Calculated properties

Compound	System	Method	Remark	net GPC (W, 400 °C) [atoms/nm²]
W(110) surface under thermal ALD of W with WBr5 and 1,3-cyclohexadiene supplied in turn	doses: 10 Pa for 2 s then 100 Pa for 10 s, with 5 s purges, chd: 1,3-cyclohexadiene	a mean-field microkinetic model on RPBE//rev-vdW-DF2 (worse than guessing on published processes)	this model missed its lab check; etching; that may be false, as this functional puts deposition too far uphill; etching may be this functional's error	-1.4